First-principles data

Within r2SCAN+rVV10 shifted to the HSE06 gap, LiPb2YTe4 (P2/m) is found to have a theoretical onset above band gap of 0.53 eV, an onset of direct absorption at 10 per μm of 2.34 eV, a direct absorption at 589 nm of 3.2 per μm and an efficiency of an ideal solar cell 0.5 μm thick by direct absorption of 19.3 %.

Within r²SCAN, Au2HfAl (P63/mmc) is found to have a quadrupole coupling size (Al) of 6.63 MHz and a highest NQR line (Al) of 1.99 MHz.

KMnScF6 (P-31c) was studied in r2SCAN+U, where its electron effective mass equals 0.79 electron masses.

Y6BiSb2Se3 (C2/m) was studied in r2SCAN+rVV10, where its interband ε2 (0.5 eV) equals 21, its interband ε2 (0.75 eV) equals 7.2, its interband ε2 (1 eV) equals 3.6, its interband ε2 (1.25 eV) equals 4.0, its interband ε2 (1.5 eV) equals 4.3 and its interband ε2 (2 eV) equals 5.8.